{"formula": "intermetallic Al3Sc", "sg": "Pm-3m", "case": "randomly distributed Ir_Al substitutional defects, 2.9 per 100 lattice sites, or 4% of the Al sites, atoms at rest, averaged over directions", "xc": "LDA + Kubo-Greenwood on PBEsol geometries", "ρ_res [μΩ cm]": 52.3, "concentration-normalised residual resistivity of the defects [μΩ cm per % of sites]": 18}
{"formula": "Ir", "sg": "Fm-3m", "case": "randomly distributed Pt_Ir substitutional defects, 5.8 per 100 lattice sites, atoms at rest, averaged over directions", "xc": "r2SCAN + Kubo-Greenwood on PBEsol geometries", "remark": "spin-orbit coupling, which is left out, would probably raise it", "ρ_res [μΩ cm]": 3.5, "concentration-normalised residual resistivity of the defects [μΩ cm per % of sites]": 0.61}